monoclinic CrLuO4 (C2/c)
functional: GGA-PBEsol
remark: doubtful: it relaxed to a cell whose proportions differ from the given one's by over 8%
net magnetization: 0.2 Bohr magnetons per atom

SrLaVO4 (Cmcm)
functional: OFR2
remark: doubtful: it includes the strain energy of another functional's geometry
formation enthalpy: -3.1 eV/atom

anatase titanium dioxide (I4_1/amd), (001) biaxial strain, ε = +2%
functional: r²SCAN
calculated band gap Eg: 2.4 eV
observed: unstrained TiO2 (anatase, I41/amd): band gap = 3.2 eV

orthorhombic NbPt3 (Pmmn)
functional: vdW-DF2
density of states within about 0.2 eV of the Fermi energy: 0.595 states/eV per atom

rhombohedral CoFeGeRu (R3m)
functional: r²SCAN
average volume per atom: 13 Å^3/atom

ZrAgSn (P-62m)
functional: HSE
formation enthalpy: -0.2 eV/atom

hexagonal MnNiSn (P6_3/mmc), constrained to the MnNiGe lattice
functional: HSE
net magnetization: 1.2 Bohr magnetons per atom

orthorhombic Co5Hf (Cmmm)
functional: r2SCAN+rVV10
remark: doubtful: it includes the strain energy of another functional's geometry
formation enthalpy: -0.1 eV/atom